Calculated properties

Calculations on ZrTiN2 (C2/m) (under uniaxial strain of -4.5% in the [001] direction, other dimensions fixed) with r2SCAN yield a mean distance to the nearest neighbour of 2.132 Å, a shortest distance from Ti to its first shell of neighbours of 2.091 Å and a longest distance from Ti to its first shell of neighbours of 2.225 Å.